Relaxed structures from a DFT study of an O vacancy near the interface of GeO2 on Ge(001)

They can include metastable forms and reference structures, such as a clean host or a free molecule. Learned potentials proposed many of the starting structures, and made any amorphous part.

A periodic cell (Ge124H6O62), relaxed in r2SCAN:
192
Lattice="11.3532 0 0 0 11.3532 0 0.4811 -0.3806 28.5721" pbc="T T T"
O 5.003 4.826 0.117
H 4.362 9.278 0.057
O 5.788 0.56 0.584
O 3.165 2.813 0.824
O 8.578 8.22 0.793
H 11.152 5.411 1.005
Ge 7.212 1.354 1.313
Ge 2.037 7.419 1.27
Ge 9.763 9.46 1.321
Ge 1.973 1.636 1.444
Ge 4.282 4.015 1.518
Ge 10.188 4.345 1.523
Ge 3.87 9.155 1.481
Ge 7.455 7.099 1.663
Ge 2.945 5.622 2.749
Ge 0.203 8.379 2.654
Ge 3.061 11.163 2.703
Ge 8.604 11.175 2.657
Ge 0.185 2.738 2.758
Ge 5.921 2.774 2.833
Ge 5.738 8.342 2.86
Ge 8.751 5.58 3.023
Ge 10.077 1.25 4.091
Ge 1.533 9.863 4.147
Ge 4.495 1.239 4.16
Ge 1.556 4.184 4.2
Ge 7.191 9.842 4.181
Ge 7.269 4.154 4.316
Ge 4.401 6.894 4.279
Ge 10.225 7.028 4.267
Ge 3.028 2.708 5.538
Ge 8.716 2.675 5.605
Ge 2.968 8.409 5.584
Ge 8.685 8.435 5.576
Ge 0.125 11.242 5.589
Ge 5.823 5.53 5.711
Ge 0.206 5.568 5.694
Ge 5.858 11.24 5.667
Ge 1.58 1.316 6.979
Ge 10.109 4.119 7.04
Ge 7.278 7.001 7.026
Ge 4.407 9.805 7.027
Ge 10.083 9.828 7.038
Ge 7.296 1.293 7.063
Ge 4.408 4.086 7.066
Ge 1.615 6.992 7.078
Ge 2.986 -0.11 8.414
Ge 8.676 5.552 8.432
Ge 0.19 2.717 8.451
Ge 5.859 2.699 8.468
Ge 3.023 5.551 8.479
Ge 0.155 8.4 8.454
Ge 5.847 8.4 8.453
Ge 8.696 11.231 8.486
Ge 4.411 1.287 9.855
Ge 10.136 1.29 9.884
Ge 1.59 4.138 9.892
Ge 7.271 4.142 9.871
Ge 4.449 6.972 9.893
Ge 10.081 6.971 9.862
Ge 1.596 9.817 9.854
Ge 7.263 9.814 9.891
Ge 0.197 -0.146 11.296
Ge 5.814 -0.126 11.275
Ge 3.026 2.712 11.297
Ge 8.71 2.727 11.269
Ge 5.853 5.54 11.305
Ge 11.515 5.579 11.276
Ge 3.022 8.419 11.287
Ge 8.67 8.376 11.309
Ge 7.235 1.321 12.642
Ge 1.643 1.247 12.711
Ge 4.426 4.14 12.739
Ge 10.13 4.14 12.693
Ge 1.574 7.015 12.688
Ge 7.239 6.958 12.74
Ge 4.436 9.824 12.748
Ge 10.14 9.774 12.71
Ge 8.642 -0.142 13.987
Ge 0.241 2.705 14.055
Ge 5.862 2.711 14.14
Ge 8.695 5.543 14.106
Ge 2.966 5.591 14.096
Ge 3.063 -0.11 14.222
Ge 5.788 8.361 14.179
Ge 11.573 8.406 14.204
Ge 10.056 1.306 15.323
Ge 1.63 4.121 15.514
Ge 7.254 4.171 15.539
Ge 10.138 6.894 15.536
Ge 7.289 9.798 15.465
Ge 4.241 7.032 15.632
Ge 4.515 1.293 15.651
Ge 1.663 9.831 15.691
Ge 11.234 11.125 16.736
Ge 8.91 2.87 16.76
Ge 5.675 5.505 16.848
Ge 8.918 8.566 16.815
Ge 5.94 -0.219 16.934
Ge 3.368 3.083 16.933
Ge 11.321 5.238 16.893
O 10.338 9.632 17.053
O 10.064 4.068 17.31
Ge 2.886 8.379 17.317
O 4.564 4.275 17.516
H 6.821 0.591 17.884
O 6.476 6.507 18.097
O 8.478 2.09 18.303
H 0.516 5.582 18.256
O 11.149 0.503 18.35
O 2.599 2.572 18.44
Ge 4.635 9.713 18.43
O 1.914 7.386 18.501
Ge 8.976 8.348 19.262
O 3.899 11.089 19.276
O 6.851 3.921 19.516
O 10.456 7.356 19.491
O 5.577 8.768 19.609
O 0.919 9.647 19.57
Ge 6.629 7.338 19.67
Ge 0.761 7.925 19.741
Ge 10.964 10.799 19.733
Ge 8.323 2.978 19.795
O 9.43 9.939 19.971
Ge 2.718 3.091 20.102
O 9.742 3.931 20.123
O 3.981 4.291 20.315
O 1.238 3.896 20.542
Ge 5.669 4.495 20.694
Ge 3.964 0.291 20.92
O 5.979 6.213 20.906
O 11.462 0.526 20.988
O 2.896 1.655 21.081
O 8.083 1.893 21.142
O 5.607 0.752 21.305
Ge 11.024 3.87 21.31
O 1.179 7.524 21.398
O 3.493 10.293 21.908
Ge 6.611 1.94 22.093
O 5.991 3.582 22.158
O 10.836 5.36 22.166
O 10.738 2.671 22.533
Ge 11.224 1.002 22.633
O 5.693 8.469 22.578
Ge 0.389 6.713 22.744
Ge 4.413 9.538 23.177
O 10.004 -0.036 23.272
O 3.388 2.821 23.615
O 10.431 7.564 23.591
O 1.279 0.919 23.676
O 6.992 1.537 23.732
O 7.702 6.465 23.662
O 1.689 6.269 23.84
Ge 6.102 7.202 23.75
O 4.654 6.167 23.894
H 3.871 3.547 24.029
O 3.209 8.649 24.077
O 5.01 10.855 24.164
Ge 3.167 6.955 24.504
Ge 2.066 2.203 24.57
Ge 9.23 6.735 24.593
Ge 6.55 0.127 24.654
O 7.893 10.357 24.659
O 0.95 3.518 24.842
Ge 9.502 -0.292 24.93
O 10.018 5.256 25.113
O 5.994 8.22 25.185
O 10.465 9.764 25.572
H 9.495 0.957 25.784
O 2.759 1.511 26.02
Ge 11.226 4.303 25.956
O 8.716 7.633 26.019
O 3.076 6.712 26.237
O 6.401 0.708 26.301
Ge 7.075 8.016 26.528
O 1.699 10.163 26.488
O 10.37 3.004 26.78
O 11.793 7.71 26.914
Ge 11.52 9.43 26.896
Ge 2.64 0.143 27.081
O 0.873 5.085 27.173
O 6.387 6.612 27.3
Ge 1.739 6.615 27.397
O 6.901 9.466 27.491
O 4.188 10.776 27.471
Ge 5.928 10.947 27.553
O 8.112 4.344 27.654
Ge 9.354 3.219 28.206
Ge 6.948 5.407 28.446
O 10.809 9.908 28.427
O 1.769 0.641 28.515
O 8.606 1.643 28.516

A periodic cell (Ge124H6O62, charge -1, net moment 1 μB), relaxed in r2SCAN:
192
Lattice="11.3532 0 0 0 11.3532 0 0.4811 -0.3806 28.5721" pbc="T T T"
O 4.993 4.808 0.129
H 4.365 9.289 0.085
O 5.76 0.541 0.568
O 3.15 2.807 0.828
O 8.569 8.202 0.789
H 11.122 5.39 0.99
Ge 2.025 7.41 1.245
Ge 7.182 1.339 1.309
Ge 9.762 9.434 1.325
Ge 1.97 1.626 1.468
Ge 4.261 4.01 1.536
Ge 10.165 4.328 1.527
Ge 3.852 9.143 1.503
Ge 7.445 7.094 1.68
Ge 8.596 11.168 2.643
Ge 0.201 8.36 2.657
Ge 3.068 11.16 2.714
Ge 0.172 2.731 2.763
Ge 5.903 2.765 2.841
Ge 2.922 5.624 2.755
Ge 5.732 8.348 2.866
Ge 8.742 5.573 3.031
Ge 10.06 1.239 4.093
Ge 1.521 9.859 4.148
Ge 4.479 1.24 4.179
Ge 1.544 4.179 4.206
Ge 7.186 9.843 4.181
Ge 7.254 4.147 4.322
Ge 4.391 6.89 4.28
Ge 10.214 7.027 4.275
Ge 3.021 2.717 5.544
Ge 8.708 2.674 5.605
Ge 2.96 8.409 5.582
Ge 8.679 8.448 5.575
Ge 0.115 11.242 5.59
Ge 5.814 5.533 5.717
Ge 0.2 5.57 5.698
Ge 5.856 11.244 5.67
Ge 1.565 1.322 6.978
Ge 10.099 4.125 7.041
Ge 7.27 7.016 7.02
Ge 4.399 9.809 7.024
Ge 7.287 1.3 7.07
Ge 4.393 4.094 7.079
Ge 1.607 6.997 7.086
Ge 10.067 9.836 7.052
Ge 2.978 -0.097 8.402
Ge 0.184 2.727 8.449
Ge 8.674 5.579 8.418
Ge 8.685 -0.103 8.503
Ge 5.853 2.711 8.471
Ge 3.019 5.568 8.493
Ge 0.152 8.411 8.457
Ge 5.841 8.41 8.45
Ge 7.266 4.178 9.849
Ge 1.591 9.835 9.846
Ge 4.395 1.296 9.853
Ge 10.129 1.319 9.897
Ge 1.579 4.144 9.899
Ge 4.45 6.99 9.901
Ge 10.081 6.976 9.87
Ge 7.238 9.829 9.902
Ge 0.204 -0.122 11.289
Ge 5.778 -0.11 11.292
Ge 3.019 2.722 11.305
Ge 8.716 2.803 11.254
Ge 5.855 5.551 11.308
Ge 11.51 5.578 11.296
Ge 8.667 8.394 11.3
Ge 3.027 8.451 11.277
Ge 7.203 1.409 12.573
Ge 1.634 1.264 12.732
Ge 4.416 4.158 12.744
Ge 1.597 7.024 12.663
Ge 7.243 6.975 12.735
Ge 10.131 9.807 12.688
Ge 10.117 4.169 12.755
Ge 4.381 9.849 12.79
Ge 8.629 -0.025 13.872
Ge 5.844 2.728 14.145
Ge 11.588 2.7 14.098
Ge 2.976 5.617 14.107
Ge 8.701 5.617 14.168
Ge 5.787 8.379 14.15
Ge 11.59 8.402 14.151
Ge 2.998 -0.095 14.301
Ge 7.32 9.872 15.301
Ge 10.073 1.243 15.356
Ge 1.642 4.132 15.524
Ge 7.255 4.182 15.541
Ge 4.277 7.048 15.643
Ge 10.194 6.971 15.594
Ge 4.529 1.279 15.686
Ge 1.551 9.805 15.759
Ge 9.169 8.96 16.561
Ge 8.916 2.861 16.733
Ge 10.865 10.783 16.757
Ge 3.381 3.087 16.947
Ge 11.341 5.247 16.922
Ge 5.686 5.501 16.884
Ge 6.012 11.097 16.907
O 10.051 4.088 17.268
Ge 2.898 8.383 17.31
O 4.551 4.294 17.55
H 6.881 0.556 17.865
O 8.358 8.889 18.147
O 6.465 6.435 18.197
O 8.45 2.112 18.282
H 0.515 5.509 18.314
O 10.671 0.152 18.392
Ge 4.688 9.692 18.415
O 2.589 2.591 18.458
O 1.938 7.354 18.491
O 3.958 11.084 19.257
O 10.456 7.367 19.353
O 0.916 9.612 19.537
O 6.862 3.919 19.554
Ge 6.595 7.314 19.715
Ge 0.768 7.884 19.708
Ge 8.952 8.293 19.696
O 5.547 8.73 19.658
Ge 8.334 2.969 19.785
Ge 10.931 10.685 19.907
Ge 2.749 3.097 20.118
O 9.784 3.888 20.087
O 3.997 4.31 20.341
O 9.574 9.74 20.539
O 1.273 3.89 20.598
Ge 5.684 4.485 20.734
Ge 4.006 0.275 20.903
O 11.556 0.535 20.981
O 6.014 6.196 20.985
O 2.969 1.661 21.087
O 8.109 1.885 21.14
O 5.652 0.708 21.315
Ge 11.034 3.855 21.306
O 1.139 7.516 21.38
O 3.5 10.284 21.887
Ge 6.638 1.915 22.094
O 10.798 5.363 22.119
O 5.997 3.547 22.181
O 10.742 2.655 22.524
Ge 11.284 1.004 22.637
O 5.7 8.468 22.562
Ge 11.726 6.691 22.731
Ge 4.408 9.522 23.162
O 10.072 -0.052 23.26
O 7.704 6.456 23.619
O 10.424 7.545 23.585
O 1.349 0.931 23.659
O 7.006 1.516 23.735
O 3.406 2.865 23.651
Ge 6.101 7.182 23.716
O 4.655 6.143 23.839
O 1.694 6.225 23.779
O 3.202 8.614 24.041
H 3.911 3.56 24.091
O 5.003 10.837 24.153
Ge 3.164 6.915 24.465
Ge 6.549 0.099 24.643
Ge 2.087 2.218 24.592
Ge 9.216 6.71 24.579
O 7.899 10.339 24.596
O 0.907 3.481 24.825
Ge 9.498 -0.301 24.9
O 9.988 5.211 25.053
O 5.988 8.181 25.163
O 10.413 9.747 25.581
H 9.468 0.959 25.737
Ge 11.179 4.269 25.937
O 8.695 7.586 26.011
O 2.763 1.538 26.052
O 3.067 6.627 26.182
O 6.405 0.672 26.289
O 1.651 10.223 26.429
Ge 7.055 7.98 26.521
O 10.319 2.977 26.762
O 0.471 7.703 26.774
Ge 11.518 9.411 26.865
Ge 2.628 0.145 27.086
O 0.811 5.071 27.14
O 6.36 6.593 27.308
Ge 1.721 6.584 27.355
O 4.173 10.739 27.415
O 6.897 9.447 27.458
Ge 5.91 10.918 27.543
O 8.094 4.347 27.651
Ge 9.325 3.207 28.207
O 10.845 9.848 28.422
O 1.775 0.614 28.534
O 8.563 1.636 28.505
Ge 6.932 5.398 28.465

A periodic cell (Ge124H6O62, charge -2), relaxed in r2SCAN:
192
Lattice="11.3532 0 0 0 11.3532 0 0.4811 -0.3806 28.5721" pbc="T T T"
O 4.967 4.818 0.123
H 4.244 9.327 0.059
O 5.724 0.631 0.553
O 3.112 2.833 0.828
O 8.55 8.231 0.793
H 11.096 5.434 1.01
Ge 7.155 1.371 1.325
Ge 1.979 7.445 1.333
Ge 9.724 9.483 1.331
Ge 1.941 1.644 1.465
Ge 4.232 4.027 1.529
Ge 3.81 9.18 1.498
Ge 10.139 4.377 1.56
Ge 7.421 7.119 1.667
Ge 0.149 8.412 2.685
Ge 3.02 11.186 2.734
Ge 8.549 11.189 2.659
Ge 0.141 2.752 2.759
Ge 5.872 2.794 2.845
Ge 2.903 5.636 2.765
Ge 5.696 8.364 2.849
Ge 8.706 5.614 3.049
Ge 10.027 1.265 4.088
Ge 4.457 1.258 4.178
Ge 1.514 4.193 4.203
Ge 1.482 9.892 4.163
Ge 7.146 9.855 4.184
Ge 7.221 4.177 4.323
Ge 4.366 6.914 4.275
Ge 10.182 7.057 4.289
Ge 2.984 2.724 5.543
Ge 8.672 2.695 5.6
Ge 2.928 8.43 5.572
Ge 8.641 8.46 5.586
Ge 11.426 11.264 5.597
Ge 0.168 5.584 5.692
Ge 5.777 5.554 5.716
Ge 5.819 11.255 5.671
Ge 1.535 1.331 6.977
Ge 10.067 4.139 7.031
Ge 7.24 7.022 7.021
Ge 4.362 9.82 7.019
Ge 10.038 9.85 7.05
Ge 7.254 1.314 7.057
Ge 4.362 4.103 7.063
Ge 1.585 7.013 7.061
Ge 2.946 -0.094 8.406
Ge 0.143 2.733 8.436
Ge 8.633 5.569 8.42
Ge 5.81 8.422 8.438
Ge 11.478 8.408 8.439
Ge 8.646 -0.095 8.486
Ge 5.813 2.715 8.459
Ge 2.978 5.57 8.466
Ge 4.369 1.302 9.849
Ge 10.047 6.981 9.841
Ge 1.559 9.83 9.838
Ge 10.081 1.327 9.876
Ge 1.542 4.153 9.865
Ge 7.228 4.157 9.855
Ge 4.432 6.975 9.862
Ge 7.206 9.844 9.884
Ge 3.015 8.42 11.236
Ge 5.766 -0.099 11.29
Ge 11.499 -0.118 11.254
Ge 2.985 2.744 11.271
Ge 8.644 2.75 11.275
Ge 11.442 5.547 11.254
Ge 5.83 5.554 11.295
Ge 8.639 8.406 11.262
Ge 1.558 6.98 12.566
Ge 1.582 1.285 12.651
Ge 7.182 1.357 12.681
Ge 4.412 4.138 12.726
Ge 10.04 4.147 12.733
Ge 7.243 6.983 12.695
Ge 4.401 9.816 12.736
Ge 10.07 9.828 12.664
Ge 8.593 -0.099 14.029
Ge 11.487 2.649 14.048
Ge 2.945 5.602 14.022
Ge 11.563 8.401 13.993
Ge 2.942 -0.127 14.127
Ge 5.842 8.383 14.135
Ge 5.815 2.741 14.215
Ge 8.649 5.618 14.159
Ge 1.543 4.112 15.38
Ge 10.038 1.249 15.474
Ge 10.188 7.033 15.46
Ge 4.174 7.164 15.472
Ge 1.54 9.781 15.529
Ge 7.333 9.779 15.533
Ge 4.431 1.171 15.582
Ge 7.192 4.273 15.645
Ge 10.966 10.714 16.743
Ge 3.128 2.882 16.778
Ge 8.934 2.98 16.813
Ge 11.367 5.353 16.779
Ge 5.337 5.504 16.802
Ge 9.236 8.821 16.837
Ge 5.856 11.06 16.956
O 4.447 4.009 17.087
Ge 2.58 8.211 17.091
O 10.098 4.212 17.289
H 6.682 0.646 17.842
H 0.67 5.819 18.061
O 11.47 -0.016 18.333
Ge 4.24 9.733 18.259
O 8.547 2.258 18.397
O 2.364 2.539 18.355
O 5.448 6.219 18.421
O 8.82 8.143 18.387
O 3.825 -0.131 19.194
O 11.28 7.106 19.615
O 5.002 8.752 19.586
O 7.145 4.29 19.7
Ge 4.631 7.056 19.732
O 1.635 9.381 19.733
O 4.244 3.968 19.834
Ge 11.582 10.46 19.848
Ge 8.479 3.157 19.89
O 2.892 6.801 19.891
Ge 2.792 3.017 19.977
Ge 9.541 7.875 20.089
O 9.978 3.989 20.194
Ge 1.413 7.708 20.238
O 10.163 9.628 20.317
O 1.489 3.979 20.637
Ge 5.685 4.5 20.65
Ge 4.032 0.274 20.864
O 0.709 0.373 20.965
O 3.096 1.727 21.115
O 5.407 6.18 21.075
O 8.133 2.031 21.184
O 5.705 0.662 21.281
Ge 11.262 3.89 21.367
O 3.538 10.316 21.913
Ge 6.612 1.948 22.044
O 1.29 7.777 22.009
O 5.886 3.541 22.105
O 10.969 2.522 22.402
O 11.091 5.272 22.402
Ge 11.563 0.889 22.534
O 5.643 8.436 22.637
O 10.332 -0.173 23.148
Ge 0.449 6.703 23.069
Ge 4.415 9.574 23.213
O 1.5 0.91 23.731
O 6.983 1.599 23.707
O 3.441 2.971 23.744
O 7.648 6.416 23.82
O 10.403 7.495 23.806
Ge 6.084 7.231 23.85
H 3.83 3.766 24.129
O 4.645 6.215 24.136
O 3.24 8.725 24.199
O 5.067 10.883 24.175
O 1.679 6.28 24.271
O 8.006 10.433 24.47
Ge 6.629 0.15 24.599
Ge 2.131 2.258 24.637
Ge 9.63 -0.255 24.746
Ge 9.176 6.676 24.745
Ge 3.189 7.059 24.727
O 0.885 3.459 24.886
O 6.071 8.331 25.235
O 9.948 5.185 25.257
H 9.629 1.066 25.491
O 10.386 9.805 25.641
Ge 11.242 4.293 26.032
O 2.779 1.592 26.125
O 8.706 7.59 26.175
O 6.526 0.661 26.277
O 3.139 6.925 26.48
O 1.654 10.223 26.462
Ge 7.067 8.025 26.621
O 10.415 3.001 26.896
Ge 11.49 9.48 26.919
O 11.762 7.757 26.987
Ge 2.648 0.154 27.084
O 0.931 5.114 27.192
O 6.319 6.615 27.328
O 4.21 10.766 27.373
Ge 1.712 6.677 27.496
Ge 5.942 10.959 27.528
O 6.9 9.468 27.595
O 8.07 4.34 27.666
Ge 9.319 3.235 28.253
O 1.789 0.571 28.549
Ge 6.907 5.406 28.461
O 10.797 9.954 28.462
O 8.584 1.654 28.55

A periodic cell (Ge124H6O62, charge -2), relaxed in r2SCAN:
192
Lattice="11.3532 0 0 0 11.3532 0 0.4811 -0.3806 28.5721" pbc="T T T"
H 4.347 9.284 0.118
O 4.957 4.786 0.159
O 5.707 0.506 0.565
O 8.547 8.169 0.801
O 3.121 2.783 0.854
H 11.084 5.344 0.982
Ge 1.993 7.384 1.234
Ge 7.131 1.303 1.313
Ge 9.751 9.388 1.353
Ge 1.947 1.596 1.5
Ge 10.128 4.288 1.536
Ge 3.817 9.11 1.53
Ge 4.223 3.991 1.571
Ge 7.418 7.072 1.704
Ge 8.571 11.143 2.643
Ge 0.185 8.32 2.687
Ge 3.057 11.134 2.733
Ge 0.145 2.706 2.783
Ge 2.883 5.61 2.779
Ge 5.873 2.738 2.859
Ge 5.709 8.334 2.882
Ge 8.719 5.546 3.044
Ge 10.031 1.209 4.11
Ge 4.451 1.217 4.204
Ge 1.517 4.152 4.228
Ge 1.501 9.836 4.166
Ge 7.167 9.82 4.196
Ge 7.23 4.119 4.339
Ge 4.37 6.866 4.297
Ge 10.188 6.998 4.299
Ge 3.002 2.701 5.563
Ge 8.692 2.655 5.62
Ge 2.945 8.392 5.596
Ge 8.661 8.431 5.591
Ge 0.099 11.227 5.606
Ge 0.181 5.55 5.721
Ge 5.8 5.516 5.734
Ge 5.843 11.227 5.686
Ge 1.545 1.306 7
Ge 7.251 7 7.041
Ge 4.383 9.793 7.042
Ge 7.27 1.286 7.09
Ge 4.372 4.079 7.098
Ge 10.08 4.106 7.063
Ge 1.59 6.983 7.104
Ge 10.049 9.819 7.069
Ge 2.968 -0.104 8.419
Ge 8.665 5.575 8.436
Ge 8.678 -0.11 8.52
Ge 0.176 2.72 8.47
Ge 5.843 2.707 8.486
Ge 3.013 5.566 8.509
Ge 0.145 8.408 8.473
Ge 5.831 8.4 8.469
Ge 4.387 1.291 9.87
Ge 10.119 1.313 9.919
Ge 1.57 4.144 9.918
Ge 7.255 4.176 9.866
Ge 4.437 6.987 9.924
Ge 10.075 6.972 9.889
Ge 1.583 9.83 9.867
Ge 7.227 9.826 9.92
Ge 0.202 -0.119 11.309
Ge 5.777 -0.105 11.31
Ge 3.016 2.725 11.319
Ge 8.716 2.812 11.269
Ge 5.851 5.554 11.324
Ge 11.511 5.587 11.316
Ge 8.664 8.399 11.315
Ge 3.027 8.461 11.299
Ge 7.202 1.417 12.588
Ge 1.593 7.033 12.689
Ge 10.128 9.81 12.708
Ge 1.632 1.27 12.752
Ge 4.412 4.162 12.762
Ge 10.114 4.177 12.776
Ge 7.239 6.981 12.75
Ge 4.376 9.859 12.814
Ge 8.632 -0.012 13.886
Ge 0.241 2.716 14.116
Ge 2.979 5.628 14.124
Ge 5.848 2.74 14.159
Ge 8.705 5.636 14.184
Ge 5.791 8.393 14.165
Ge 11.589 8.415 14.175
Ge 3.005 -0.074 14.325
Ge 7.322 9.887 15.317
Ge 10.074 1.259 15.37
Ge 1.646 4.146 15.548
Ge 7.253 4.201 15.552
Ge 10.189 6.987 15.624
Ge 4.533 1.301 15.712
Ge 4.28 7.062 15.656
Ge 1.546 9.83 15.777
Ge 9.171 8.985 16.583
Ge 8.914 2.88 16.739
Ge 10.864 10.809 16.788
Ge 11.342 5.259 16.944
Ge 5.691 5.521 16.902
Ge 6.011 11.108 16.925
Ge 3.396 3.118 16.969
O 10.061 4.087 17.291
Ge 2.892 8.396 17.311
O 4.551 4.333 17.595
H 6.875 0.545 17.905
O 6.496 6.437 18.215
O 8.346 8.925 18.167
O 8.422 2.12 18.28
H 0.509 5.505 18.343
O 10.658 0.182 18.426
Ge 4.675 9.7 18.42
O 2.6 2.599 18.476
O 1.928 7.361 18.489
O 10.433 7.375 19.343
O 3.936 11.086 19.27
O 0.897 9.616 19.526
O 6.821 3.906 19.567
Ge 6.588 7.324 19.729
Ge 0.748 7.887 19.695
Ge 8.938 8.308 19.706
O 5.531 8.732 19.667
Ge 8.296 2.958 19.79
Ge 10.923 10.691 19.925
Ge 2.73 3.103 20.136
O 9.746 3.872 20.096
O 3.961 4.331 20.379
O 1.239 3.875 20.604
O 9.572 9.741 20.564
Ge 5.655 4.493 20.748
Ge 3.973 0.27 20.917
O 11.57 0.514 21.015
O 6.002 6.201 20.996
O 2.959 1.671 21.109
O 8.068 1.873 21.145
O 5.619 0.691 21.342
Ge 10.999 3.841 21.31
O 1.099 7.522 21.371
O 3.453 10.28 21.895
Ge 6.6 1.912 22.105
O 10.754 5.361 22.097
O 5.97 3.548 22.191
O 10.704 2.637 22.525
O 5.661 8.476 22.557
Ge 11.281 0.997 22.663
Ge 11.688 6.682 22.714
Ge 4.359 9.509 23.169
O 10.084 -0.071 23.292
O 7.672 6.456 23.573
O 10.393 7.531 23.585
O 1.36 0.94 23.662
O 3.38 2.902 23.685
O 1.669 6.184 23.724
Ge 6.064 7.168 23.684
O 6.948 1.521 23.753
O 4.625 6.121 23.783
O 3.162 8.579 24.037
H 3.9 3.572 24.144
O 4.949 10.822 24.165
Ge 3.131 6.869 24.433
Ge 6.496 0.091 24.647
Ge 2.066 2.229 24.617
Ge 9.171 6.685 24.555
O 7.849 10.341 24.556
O 0.842 3.453 24.822
Ge 9.44 -0.3 24.91
O 9.91 5.161 24.997
O 5.944 8.134 25.153
H 9.386 0.974 25.724
O 10.288 9.741 25.653
Ge 11.094 4.239 25.918
O 8.642 7.533 26
O 2.744 1.564 26.082
O 3.028 6.515 26.132
O 6.357 0.645 26.296
O 1.551 10.31 26.37
Ge 7.006 7.939 26.517
O 0.498 7.715 26.624
O 10.239 2.944 26.745
Ge 11.488 9.396 26.847
Ge 2.584 0.151 27.092
O 0.69 5.076 27.114
Ge 1.67 6.556 27.313
O 6.312 6.568 27.328
O 6.858 9.423 27.428
O 4.116 10.699 27.382
Ge 5.854 10.88 27.543
O 8.048 4.327 27.663
Ge 9.275 3.179 28.214
O 8.505 1.608 28.505
Ge 6.893 5.378 28.492
O 10.901 9.758 28.454
O 1.752 0.593 28.556
